First-principles data

At the scalar-relativistic ωB97M-V level, an isolated pair of neutral Ar and Mo atoms (lowest electronic state found, classical scattering by the repulsive part of the potential, by centre-of-mass energy) (remark: not checked against measurements) shows an elastic momentum-transfer cross section Qm at 100 eV of 4.10 Å², an elastic momentum-transfer cross section Qm at 300 eV of 2.46 Å², an elastic momentum-transfer cross section Qm at 1000 eV of 1.26 Å² and an elastic momentum-transfer cross section Qm at 3000 eV of 0.606 Å².

At the scalar-relativistic Hartree-Fock level, the In–La pair (neutral atoms, isolated) (lowest potential curve found, separated-atom asymptote set to zero) (remark: not checked against measurements) shows an interaction energy at a separation of 0.8 Å of 761.4 eV, an interaction energy at a separation of 0.9 Å of 480.5 eV, an interaction energy at a separation of 1 Å of 307.2 eV, an interaction energy at a separation of 1.1 Å of 200.6 eV, an interaction energy at a separation of 1.2 Å of 135.3 eV and an interaction energy at a separation of 1.3 Å of 93.79 eV.

At the rev-vdW-DF2//r²SCAN+rVV10 level, the etch step (*Si)2(*SiBr)SiBr + HBr(g) → (*Si)2SiBr2 + *SiHBr (HBr breaking the Si-Si dimer bond) on (2×1)-reconstructed Si(100) carrying one Br on every dimer atom (surface area of 1.18 nm² per cell) (remark: not checked against measurements) shows an initial-state adsorption energy E_ads (negative values indicate binding) of -0.17 eV and an energy of reaction, separated reactants to product of 0.52 eV.

At the ωB97M-V//ωB97X-D3(BJ) level, gaseous TiF2⁻ (doublet, anion of: titanium difluoride) shows a ΔE_elec (quartet − doublet) of 0.40 eV.

At the PBEsol on HSE06 geometries level, the mean line of the regular Ga atoms inside the GaAs in a stack of Al2O3-covered, arsenic-terminated GaAs(001) (remark: one small model of the interface) shows a site-to-site standard deviation of the initial-state Ga 2p binding energy shift of 0.04 eV.

According to PBEsol ΔSCF on r²SCAN+rVV10 geometries, an I atom (bonded to C, and to 3 Ru of the surface) of intact adsorbed EtI on bare Ru(0001) surface (surface coverage 0.99 nm⁻²) (remark: its lab check passed, but had no case like this; at best metastable, as a reacted form is lower) has an I 3d5/2 core-level binding energy relative to EF (calibrated against one experimental peak) of 620.62 eV.

At the r²SCAN+rVV10 level, a top Al atom (originally bonded to 5 F) carrying 3 H (the surface has 3 F fewer) on (11-20) surface of α-AlF3 (surface area of 1.39 nm² per cell) (remark: a state may be metastable) shows a QTAIM charge of the Al atom of 2.45 e, a Σq_Bader over the ligands of -2.28 e, a Δz(Al), outward positive of -0.05 angstrom, a d_min(Al–surface) of 1.81 angstrom and a CN of Al to the surface (remaining bonds, excluding ligands) of 2.

At the ωB97M(2)//PBE0-D3(BJ) level, the gas-phase reaction Cr(CO)5(SMe2) → Cr(CO)4(SMe2) + CO (remark: this method missed its lab check) shows a bond dissociation enthalpy at 298 K of 164.8 kJ mol⁻¹.

According to RPBE + defect scattering theory, a substitutional lanthanum dopant (La(Nb)) in cubic Nb (Im-3m, No. 229) has a dilute-limit defect resistivity per at.% of 4.49 μΩ cm per at.%.

According to rev-vdW-DF2//r²SCAN+rVV10, the reaction O(surface) + F2(g) → 2 F(surface) + 1/2 O2(g) on fluorine-covered MgO(111) starting from 13.1 bridge-bonded F per nm², after 3.3 substitutions per nm² of one O by 2 F (surface area of 0.92 nm² per cell) (remark: not checked against measurements; a rebuilt layer, which a real surface needn't reach) has an average reaction energy from zero to this coverage of -4.34 eV.

At the r²SCAN on HSE06 geometries level, an oxygen monovacancy next to a fluorine dopant on an oxygen site (V(O)–F(O)) in baddeleyite-type HfO2 (charge -2, spin 1/2, on the O site with 4 Hf at a mean 2.20 Å and the O site with 3 Hf at a mean 2.08 Å, about C1 symmetry, nucleus: F with 3 Hf at 2.11 to 2.25 Å, part of the defect, 3.77 Å from the atom with the most spin) shows a spin density integrated over the atom's Voronoi cell of 0.001 electrons.

According to r²SCAN ΔSCF, an O atom (neighbours Zn at 1.97 Å (which has 4 O), Zn at 2.04 Å (4 O), Zn at 2.11 Å (4 O), In at 2.11 Å (5 O)) in non-crystalline In-Zn oxide of metal composition In:Zn = 1:5 (no defects, quench #2) (remark: not checked against measurements; a learned potential made the glass) has an O 1s chemical shift in binding energy, referenced to the average of all O sites in the defect-free film of 0.56 eV.

At the RPBE level, the Σ11 (113) twin boundary in B20 CoSi (remark: not checked against measurements) shows a work of separation, W_sep of 2.99 J/m².

According to ωB97M-V//ωB97X-D3(BJ), the ionizing collision of an electron with a free AlH3(C2H4) molecule producing AlH2(C2H4) + H⁺ + 2e (remark: not checked against measurements) has a 0 K thermochemical limit for the reaction of 16.31 eV.

At the PBEsol + Boltzmann transport with a constant mean free path level, rhombohedral KS2Zr (R-3m, No. 166) (at the r2SCAN equilibrium geometry) (remark: the same calculation in r2SCAN missed its lab check; the lattice has imaginary phonons at 295 K in one or more functionals; so anisotropic that a polycrystal's value can lie far from the mean) shows a single-band carrier concentration at 295 K from the absolute value of the mean RH of 1.83 ×10²² cm⁻³ and a μH/λ at 295 K (mean free path λ in nm) of 1.72 cm² V⁻¹ s⁻¹.

At the r²SCAN with HSE06 band edges level, a carbon dopant on an oxygen site (C(O)) in cubic Cu2O (Pn-3m, No. 224) (remark: a charge may not be stable) shows a q_min (lowest stable charge state) of -2 e.